At the harmonic transition-state theory on rev-vdW-DF2 level, the reaction Hf(N(CH3)2)2(NH2)(Cp)* → Hf(HN(CH3)2)(N(CH3)2)Cp(NH)* on Hf/N-terminated HfN(100) (remark: this method missed its lab check on barriers; a much lower path may exist) shows a log10 kf(200 °C) in s⁻¹ of -3.0, a log10 kf(300 °C) in s⁻¹ of -0.1, a log10 kf(400 °C) in s⁻¹ of 2.0 and a log10(k_−1/s⁻¹), reverse step, T = 300 °C of 6.4.
According to r²SCAN+rVV10, a free-standing (111) film of 6 cation layers cut from cubic (fluorite, Fm-3m) CeO2 (1×2 cell, bare, doped with 1 Hf for Ce per 102 Å² cell, dopants in the second cation layer) (remark: not checked against measurements; the k-mesh can miss a band edge) has an E_vac − E_VBM at the surface closest to the dopants of 6.57 eV, an ionisation potential of the surface furthest from the dopants of 6.57 eV, an electron affinity of the surface near the dopants of 4.49 eV, an electron affinity χ on the far side of the film of 4.48 eV and a calculated band gap (counting any surface states) of 2.08 eV.
At the LAK with a full core hole on r²SCAN geometries level, an O atom (neighbours In at 2.10 Å (which has 5 O), In at 2.11 Å (5 O), In at 2.14 Å (5 O); 1.68 Å from the defect) at an O vacancy (charge +2; the missing O was bonded to 3 In and 1 Zn; nearest metals In at 2.2 Å, In at 2.3 Å, Zn at 2.7 Å, In at 2.7 Å and In at 3.4 Å) in amorphous In-Zn oxide (In:Zn = 5:1) (1 eV broadening, energy scale calibrated to ZnO's measured peak) (remark: such values missed their lab check; a learned potential made the glass) shows an O K-edge XANES onset energy at σ = 0.25 Mb of 531.24 eV, a spectral centroid Ec of the oxygen K-edge absorption in the range 528 to 548 eV of 538.25 eV, an energy of the 1st of 3 peaks in the oxygen K-edge X-ray absorption spectrum of 532.7 eV, an O K-edge photoabsorption peak location (no. 2 of 3) of 535.7 eV and an energy position of peak 3 of 3 in the O K-edge absorption spectrum of 546.8 eV.
At the B3LYP-D4/C-PCM with no outer waters level, the Hf(C6H5O)(OH)5²⁻ ion in water solution (octahedral, singlet, ligand bound by 1 phenolic O; ligand, in any protonation state: phenolate) shows an O–H distance for the bond involving the most positive hydrogen atom of 0.966 Å, a vibrational zero-point energy of 403.1 kJ mol⁻¹ and a coordination number of Hf of 6.
At the RPBE at r²SCAN's lattice level, a defect pair of a substitutional Mg impurity at the Si site and a substitutional B impurity at the Si site in 4H-silicon carbide (4H polytype, charge -2, C1 symmetry, local vibrational mode: the highest of 3, mostly of atoms other than the defect's B, in a phonon gap) (remark: its lab check passed, but had no case like this) shows a harmonic frequency of 710 1/cm.
At the r²SCAN-D4//ωB97X-D3(BJ) level, the gas-phase protolysis MoOCl3 + N2H4 → MoO(NH2NH)Cl2 + HCl (remark: the same calculation in ωB97M-V missed its lab check on activation energies; the saddle lies below the separated products) shows a ΔH‡ (298 K, doublet path, vs. separated reactants) of -40.0 kJ mol⁻¹.
At the r²SCAN level, intergranular diffusion of Mg along the Σ9 (221)[1-10] symmetric tilt boundary in fcc Al (remark: this method missed its lab check; may depend on the cell's width) shows an activation energy for diffusion along [1-10] (including any defect formation energy) of 0.82 eV, a change in diffusion activation energy from bulk to boundary (direction of lowest activation energy) of -0.63 eV and a minimum Qgb plus segregation energy, relative to lattice diffusion of -0.78 eV.
At the r²SCAN molecular dynamics level, the recoil ejection of F from the surface of initially bare Mo(110), then modified (added F: 21.5 per nm²) (kick along the outward normal to the F atom, which has 1 F-Mo bond to the surface and is outermost, 0.84 nm² cell at 0 K) (remark: this method missed its lab check on differences between elements' cohesive energies) shows a minimum recoil kinetic energy needed to escape the surface of 5.59 eV and a threshold recoil energy as a multiple of the removal energy without relaxation of 1.06.
According to transition-state theory with Eckart tunneling on ωB97M-V//ωB97X-D3(BJ), the gas-phase protolysis W(OH)3Cl3 + H2O → W(OH)4Cl2 + HCl (remark: this method missed its lab check on rates; a lower saddle may exist) has a log10 of the reaction efficiency k/k_coll at 100 °C in the high-pressure limit of -12.5, a log10 of the reaction efficiency k/k_coll at 200 °C in the high-pressure limit of -11.0, a log10 of the reaction efficiency k/k_coll at 300 °C in the high-pressure limit of -10.0 and a log10 of the reaction efficiency k/k_coll at 400 °C in the high-pressure limit of -9.3.
At the TASK level, an O vacancy with added F near the interface of amorphous SiO2 on amorphous InGaZnO4 (0.1 Å into the amorphous SiO2 from interface 2) (remark: one site in one model; shallow levels aren't counted) shows a stable charge state at the a-InGaZnO4 VBM of 1 e and an equilibrium charge state at EF = EC in a-InGaZnO4 of -1 e.
At the HSE06 on r²SCAN geometries level, a Zn atom (bonded to 5 O; to 4 O without the defect; 2.64 Å from the defect) at interstitial H (charge -1; as a hydroxyl; nearest metals Zn at 2.3 Å, Zn at 2.4 Å, Zn at 2.6 Å, Ga at 2.6 Å and Zn at 2.6 Å) in amorphous gallium-zinc oxide (1:5 Ga:Zn) (remark: such values missed their lab check; a learned potential made the glass; metals trap two of the electrons, and in HSE06 such forms are almost never as stable as charge +1; includes a lasting rearrangement of the glass) shows a nuclear quadrupole coupling constant C_Q of ⁶⁷Zn of 17.3 MHz.
According to a mean-field microkinetic model on optB88-vdW//rev-vdW-DF2 (worse than guessing on published processes), thermal ALD of Cu on Cu(111) from [Cu(Me-amd)]2, then HCHO (doses: 10 Pa for 2 s then 100 Pa for 10 s, with 5 s purges, Me-amd: N,N'-dimethylacetamidinate) (remark: this model missed its lab check; the precursor already loosens a ligand as it lands; the model has no sink for the precursor's carbon, so any that stays limits growth; unlimited, CVD-like growth from an endless supply of gas; not yet steady) has a net growth per cycle (GPC) of Cu at 200 °C of 32 atoms/nm².
According to HSE06, Nb on In's site in InAl3P4 in P-43m (an ordered alloy) (remark: a charge may not be stable) has a lowest stable net charge of -1 e.
At the r²SCAN+rVV10 level, hydroxylated monoclinic ZrO2(001) with 7.5×10¹⁴ bridging OH/cm², after adsorbing 3.7×10¹⁴ HF/cm² (1.07 nm² cell) (remark: from a provisional projection) shows a H-O ICOHP (avg.), added H attached to 1 O of -9.28 eV and a mean ICOBI per H–O bond, added H with 1 O neighbors of 0.78.
At the binary-encounter-Bethe (BEB) theory on Hartree-Fock orbitals with an ωB97M-V threshold level, gaseous InEt(hmds) (name: (bis(trimethylsilyl)amido)(ethyl)indium) (remark: this method missed its lab check) shows a maximum total ionisation cross section by electron impact of 34.9 Å².
According to RPBE, an O vacancy close to the interface of polar 4H-SiC surfaces with nitrided SiO2 (0.4 Å into the amorphous SiO2 from interface 1, the Si face, (0001), of 4H-SiC against nitrided SiO2, total charge 0, reaction: Si-Si + HF → Si-F + H-Si) (remark: one path at one site in one model; may include a change elsewhere in the stack; not checked against measurements) has an ETS − EIS of 1.13 eV, a barrier height for the reverse reaction of 2.03 eV and a ΔE = E_final − E_initial of -0.90 eV.
According to r²SCAN, β-Ga2O3 (C2/m) with Lu on 4.17% of the Ga sites (1.6×10²¹ cm⁻³) (periodic array of neutral dopants, site beside 6 O, at the undoped r2SCAN lattice, site symmetry m, no spin-orbit coupling) (remark: the same calculation in HSE06 missed its lab check) has a calculated doping-induced band gap change between the host-like band edges of 0.155 eV.
At the rev-vdW-DF2//r²SCAN+rVV10 level, TaCl5 on hydroxyl-covered wurtzite ZnO (10-10) with μ1-OH, bridging OH and H2O densities of 3.0, 3.0 and 3.0 nm⁻², respectively (coverage 0.75 per nm², intact) (remark: not checked against measurements; a bond of the surface opens) shows a ΔE_ads (negative means binding) of -2.09 eV.
According to RPBE//rev-vdW-DF2, the dissociation of adsorbed HCOOH into adsorbed HCOO and H on CO-precovered Ru(0001) (5.9 CO per nm²) (1.02 nm² cell) (remark: not checked against measurements) has a reaction energy with each species adsorbed separately of -0.95 eV.
According to HISS, a defect pair of the In vacancy and a substitutional Si impurity at the Ga site in InGaZnO4 (IGZO) in P2/m (with its cations ordered, on the In site with 6 O neighbours at a mean 2.19 Å, net spin 1 μB at charge +1 and 2 μB at charge 0, in a metastable form at charge +1 and 0) (remark: the same atoms are lower as another defect; may be a broken-symmetry spin state; one charge is never the lowest (negative U); such values missed their lab check) has a classical (Franck-Condon) emission energy for radiative electron capture at charge +1 of 2.43 eV and a vertical optical transition energy for hole ionization at q = +1 of 1.61 eV.
At the r²SCAN level, an extra Ga atom in amorphous La2O3 (charge +1, mean over cells' lowest sites) (remark: a learned potential made the glass; charge or spin leaves the guest in some cells) shows a Bader charge of Ga of 1.08 e and a M_tot of 0.0 Bohr magnetons.
At the ωB97M-V/SMD//B3LYP-D4 with no outer waters level, aqueous [Ba(H3SiO4)(H2O)8]⁺ (capped square antiprismatic, singlet, ligand bound by 1 OH, protonated at O ×2 and coordinated O; ligand, in any protonation state: silicate) shows a Ba partial atomic charge (IAO) of 1.83 e, an IAO charge on the H3SiO4 ligand of -0.75 e, an IAO charge per coordinated H2O (avg.) of -0.01 e and a highest IAO charge on any H atom of 0.423 e.
At the DD-PBE0 on HSE06 geometries level, Al on Si's site next to N on O's site in HfSiO4 in I41/amd (charge +1, spin 1/2, about C1 symmetry, nucleus: Hf with 7 O at 2.01 to 2.43 Å and 1 N at 2.15 Å, 2.15 Å from the atom with the most spin) (remark: this charge is never the stable one) shows a Voronoi spin population of the atom of -0.007 electrons.
At the LDA on r²SCAN+rVV10 geometries level, a zero-bias junction of FE Hf0.5Zr0.5O2(001) (Pca2_1) with O-terminated RuO2(100) on both sides (8 cation planes thick, ordered alloy, rutile RuO2 strained to fit the film, abrupt single-domain model, polarization counted from cubic fluorite, with 1/2 H added for each outermost cation at its top interface, polarized toward the top interface) (remark: the same calculation in HSE06 missed its lab check; an electrode reconstructed; sensitive to spin) shows a φBn at the interface where P points from the electrode into the film of 3.07 eV, an electron barrier Φe at the interface with positive bound polarization charge of 1.85 eV, a Schottky barrier for holes ΦBp (P away from the contact) of 0.91 eV and a depth of the valence-band maximum below the electrode Fermi level (P toward the interface) of 2.12 eV.